Simulation summary

formula; case; theory; remark; result
the aqueous cleavage of the Y-O bond of YF2(H2O)-OY(OH)2(H2O) (a cluster model of Y2O3) by H3PO4; 3 further explicit waters, etchant at 1 mol/L, an alternative to the lowest path found, a path on which the metal first binds the new group; ωB97M-V/C-PCM//B3LYP-D4; "this method missed its lab check; the metal has fewer neighbors than in many solids, so may react far more easily than its film; the metal may hold too few waters; ωB97M-V's barriers on metals are below measured ones; forms with a further bridge, which can be much lower, were left out"; overall free-energy barrier ΔG‡ (25 °C, largest climb from the reactants or any earlier minimum) 69.0 kJ/mol
Si-O bond breaking by H3PO4(aq) in SiO2 modeled as a Si(OH)F2-OSiH3 cluster; 1 further explicit water, etchant at 1 mol/L, associative path; DLPNO-CCSD(T)/CBS//B3LYP-D4 plus ωB97M-V/SMD solvation; this method missed its lab check; "overall free-energy barrier ΔG‡ (25 °C, largest climb from the reactants or any earlier minimum) 60.8 kJ/mol; log₁₀(k_TST/s⁻¹) per bond (25 °C, [etchant] = 1 M) 2.1"